the reaction Ir(C2H4)2(Cp)* → Ir(C2H4)2* + (Cp)* on Ir(111) precovered with 3.7 NH per nm², 1.61 nm² cell | optB88-vdW//rev-vdW-DF2 (remark: the same calculation in rev-vdW-DF2 missed its lab check on clean surfaces' barriers; the layer has a lower arrangement that the search missed; the search may have missed a lower arrangement of the layer; a lower path, on which other bonds change too, may exist; the saddle is mainly another motion than the bond's breaking) | transition-state energy relative to the adsorbed reactant 1.66 eV | transition-state energy relative to the gas-phase reactant 0.56 eV
GaP (F-43m) with Cd on 6.25% of the Ga sites (1.5×10²¹ cm⁻³), periodic array of neutral dopants, at the undoped r2SCAN lattice, no spin-orbit coupling | r2SCAN (remark: not checked against measurements) | doping-induced valence band edge shift (aligned at the host cores) 0.194 eV | unfolded weight at the valence band edge Ev 90 % | Cd contribution to the valence band maximum 4.9 % | doping-induced conduction band edge shift (aligned at the host cores) 0.130 eV | Bloch spectral weight of the CB edge 96 % | atom-projected weight of Cd at the conduction band edge EC 2.5 %
polar orthorhombic (Pca21) HfO2 with Gd on 12.5% of the cation sites and compensating vacancies on 3.12% of the O sites, (111) film at 0% biaxial strain, one quasi-random Hf28Gd4O62 cell, uniform polarization reversal through the tetragonal structure | r2SCAN (remark: not checked against measurements; the tetragonal structure is distorted) | ΔEsw (switching barrier) 46.3 meV per formula unit | energy offset of the reversed-polarization state from the starting state, without dopant migration 40.8 meV per formula unit | c-axis spontaneous polarization, half the polarization change on switching 36.2 μC/cm²
HfSiO4 [I41/amd], vanadium on the hafnium site, charge +1, atom: O with 1 Si at 1.66 Å, 1 V at 1.96 Å and 1 Hf at 2.37 Å, 2.0 Å from the defect | PBEsol ΔSCF on r2SCAN geometries (remark: such values missed their lab check) | ΔEB(O 1s) relative to the perfect crystal 0.27 eV
clean Ge(001)-2x1, reaction Si4H10(g) → Si2H5* + Si2H5* (dissociative adsorption; the two halves go to facing atoms of two dimer rows) at whichever two nearby dimer atoms give the lowest path (bare Ge and bare Ge), cell cross-section 2.56 nm² parallel to the surface | r2SCAN+rVV10 (remark: not checked against measurements) | adsorption energy before reaction (negative if bound) -0.87 eV | reaction energy from separated reactants to product -1.82 eV | best-site reaction energy, separated reactants to product (best of the sites found) -2.04 eV
low-cristobalite SiO2 (101) facet terminated by single silanols at 4.9/nm², Sb atom (in C6H18ClGaSbSi2; bonded to Ga and 2 Si) of the adsorbed product of the step O-GaCl2* + Sb(SiMe3)3 → O-GaCl(Sb(SiMe3)2)* + SiMe3Cl (earlier: GaCl3 monomer binds at O-H and loses Cl as HCl), areal coverage of 0.61 per square nanometer | HSE06 ΔSCF on r2SCAN+rVV10 geometries (remark: not checked against measurements; the product may have lower forms; less sure, as electrons probably drifted into a level that the hole pulls down) | core-level Sb 3d5/2 binding-energy shift (relative to Sb bonded to 3 Si in gaseous Sb(SiMe3)3) 0.39 eV
4H-SiC [P63mc], beryllium–fluorine complex (Be_{Si}–F_{i}), 4H polytype, charge 0, Cs symmetry, local vibrational mode: the only one | r2SCAN (remark: may lie within the host's longitudinal optical band) | fraction of the mode's kinetic energy localized on the defect's Be atom 0.45 | kinetic energy distribution (KED) fraction for one carbon atom 1.70 Å from the defect's beryllium 0.22 | kinetic energy distribution (KED) fraction for one carbon atom 1.71 Å from the defect's beryllium 0.20 | angle of the mode eigenvector to the crystallographic c axis at the defect's beryllium atom 90 degrees
interstitial H near the Si(001)/Si2N2O interface, 1.0 Å deep in the Si from interface 1, bonds to 1 Si at charge +1 vs. 1 Si at charge -1 | TASK (remark: one site in one model; shallow levels aren't counted; includes a wider rearrangement of the stack) | stable charge state throughout the Si band gap 1 e
inward diffusion of N at the Si/Ti-terminated Ti5Si3(0001) surface, the most weakly bound atom of an adsorbed layer of 10.4 N atoms/nm² (5 per cell), with the others left on the surface, from its most stable site up to 2.15 Å deep to that 2.15 to 4.3 Å deep | r2SCAN+rVV10 on rescaled rev-vdW-DF2 geometries (remark: not checked against measurements; the slab may have a lower magnetic state; metastable, as a structure with one of the layer's atoms under the surface lies lower; a lower minimum on the outer side makes the barrier from there higher; not the effective barrier, as the route passes a lower minimum that would trap the atom) | transition-state energy relative to the initial state, excluding zero-point energy 2.47 eV
NH2- and NH-covered beta-phase Si3N4(0001) (6.0 and 6.0 per nm², respectively), C atom (in a molecule with no bond to the surface; bonded to H, 2 C and Hf; one of 10 alike) of intact adsorbed HfCp2Cl2, areal coverage of 0.67 per square nanometer | HSE06 ΔSCF on r2SCAN+rVV10 geometries (remark: not checked against measurements) | core-level C 1s binding-energy shift (relative to C bonded to H, 2 C and Hf in gaseous HfCp2Cl2) -1.41 eV
initially clean Cu(100) surface with Cl at a coverage of 1.0 × 10¹⁴ cm⁻², recoil ejection of Cu from the surface, single MD trajectory, 5.337 eV outward normal recoil of Cu (8 Cu-Cu, 1 Cu-Cl surface bonds, depth 1.67 Å below the top atom), cell area 1.01 nm², 0 K | r2SCAN molecular dynamics | potential energy gain after 14.33 fs 0.52 eV | potential energy gain after 26.5 fs 1.23 eV | potential energy gain after 42.7 fs 1.74 eV | potential energy gain after 60.83 fs 2.56 eV | potential energy gain after 82.05 fs 3.47 eV | potential energy gain after 107.79 fs 4.13 eV
bixbyite In2O3 [Ia-3], magnesium–zinc complex (Mg_{In}–Zn_{In}), charge -1, spin 1/2, on the In site with 6 O at a mean 2.18 Å and the In site with 6 O at a mean 2.19 Å, about C1 symmetry, nucleus: In with 6 O at 2.14 to 2.26 Å, 2.26 Å from the atom with the most spin | PBEsol on HSE06 geometries (remark: this charge is never the stable one; the isotropic part lacks core polarization) | A_iso(¹¹⁵In) -64.4 MHz | b(¹¹⁵In) (A∥ = a + 2b) -2.19 MHz
gaseous BBr3(CO), name: tribromo(carbonyl)boron | binary-encounter-Bethe (BEB) theory on G0W0 levels//ωB97X-D3(BJ) (remark: not checked against measurements) | Maxwellian-averaged ionization rate coefficient at an electron temperature of 2 eV 5.4e-16 m³/s | Maxwellian-averaged ionization rate coefficient at an electron temperature of 3 eV 4.5e-15 m³/s | Maxwellian-averaged ionization rate coefficient at an electron temperature of 5 eV 2.8e-14 m³/s | Maxwellian-averaged ionization rate coefficient at an electron temperature of 10 eV 1.4e-13 m³/s
α-In2Se3-type In2SeTe2 QL, atomic order Se-In-Te-In-Te (bottom first), also polar but AbBaC-stacked, fixed at the polar form's lattice parameter, the polar form having its fourfold metal underneath | PBEsol (remark: not checked against measurements; rough, as the gap is nearly or fully closed; the gap closes away from the polar form, so it's sensitive to the k-mesh) | energy relative to the polar form 6.14 meV per 5-atom cell
clean (001)-oriented slab of monoclinic HfO2, etch step *HfF2 + HF(g) → *HfF2-F + H (on 1 O), where F is shared with Hf (HF splitting its H-F bond; once the site has reacted with 2 HF), simulation cell with a 1.06 nm² cross-section parallel to the surface | RPBE//r2SCAN+rVV10 (remark: not checked against measurements; the surface is metastable, as it has a lower form) | adsorption energy before reaction (negative if bound) -0.06 eV
amorphous InGaZnO_x (In/Ga/Zn molar ratio 1/3/6), Ga atom (bonded to 4 O; 3.55 Å from the defect) at interstitial H (charge +1; as a hydroxyl; nearest metals Ga at 2.2 Å, Zn at 2.3 Å, Zn at 2.3 Å, Zn at 2.7 Å and Zn at 2.8 Å) | LAK on r2SCAN geometries (remark: such values missed their lab check; a learned potential made the glass; includes a lasting rearrangement of the glass) | ⁷¹Ga quadrupolar coupling constant C_Q 17.1 MHz